- TiGeO4 (Cmmm): harmonic phonons in HSE06 (as a correction to r²SCAN's) HSE06 rms displacement of Ti along one axis at 298 K 0.064 Å, Ti phonon band center from HSE06 308 cm⁻¹